Simulation summary

| formula | symmetry | functional | mean atomic volume [Å^3/atom] |
|---|---|---|---|
| GaInMg3O6 | R3m | r²SCAN | 12 |
| orthorhombic perovskite HfCaO3 | - | r2SCAN+rVV10 | 13 |
| WNb11B12 | Amm2 | r²SCAN | 11 |
| Al6Na8H2Si6O27 | P1 | r²SCAN | 14 |